Computed values

At the r²SCAN level, ordered BaAl₂Si₁.₅Ge₀.₅ in P4̄m2 shows a lattice constant a of 4.718 Å, a lattice constant c of 9.994 Å, a density of 4.027 g/cm³ and a mean distance to the nearest neighbour of 2.785 Å.